## α-aluminum oxide (space group R3̄c, no. 167), Agᵢ, charge 0, spin 1/2, about C3 symmetry, nucleus: O with 4 Al at 1.78 to 2.10 Å, 1.78 Å from the atom with the most spin, mean of 3 alike
HSE06 results
remark: this charge is never the stable one
¹⁷O Fermi contact term: -33.5 MHz
axial component of the ¹⁷O hyperfine tensor, (A∥ − A_iso)/2: -3.19 MHz
nuclear quadrupole coupling constant of ¹⁷O: 2.87 MHz
η: 0.41
integrated spin magnetization in the atom's Voronoi volume: 0.021 electrons
PAW-sphere s spin population of the atom: 0.003 electrons

## regular Si–O bond near the interface of orthorhombic-phase Hf₀.₅Zr₀.₅O₂(100) on amorphous SiO₂, 0.1 Å into the amorphous SiO2 from interface 2, total charge 0, reaction: among the atoms of Si-O + H2, a step that breaks Si-O and H-H and forms Zr-O, Si-H and O-H
HSE06 results
remark: one path at one site in one model; not checked against measurements
initial-state energy, EIS, with the lone neutral site and H₂ in the gas phase as the energy zero: -0.02 eV
EFS − E(site⁰) − E(H₂, gas): 1.82 eV

## Co_Al at the Σ5 (310)[001] STGB of CsCl-type RhAl, one segregated atom for every 0.84 nm² of boundary
PBEsol results
remark: not checked against measurements
minimum segregation energy over all sites, relative to a substitutional site in bulk RhAl (negative if bound): -0.32 eV

## bond scission step NiCl₂* → NiCl* + Cl* on the Ni/Si-terminated (111) facet of NiSi decorated with Ni adatoms at 7.8 nm⁻², slab area 1.16 × 10⁻¹⁴ cm² per cell
harmonic transition-state theory on rev-vdW-DF2 results
remark: this method missed its lab check on clean surfaces' barriers; the barrier may be too high, as the path starts above the reactants' lowest state; the saddle has no imaginary mode on a rigid slab
lg(k_rev/s⁻¹) at 300 °C, site-normalised, unit coverages: 8.3
log10 of the reactive sticking probability at 300 °C: 0.0